Computed values

Crystal  Symmetry  Case  Method  Near-Fermi-level density of states (DOS, window half-width ≈ 0.4 eV) [states/eV per atom]
pyrite-type palladium diselenide  -  uniaxially strained by -3% along [111], zero transverse strain  PW91  0.560
Hf1 Mo2 Si8 Ti1  No. 6  -  r²SCAN+rVV10  0.370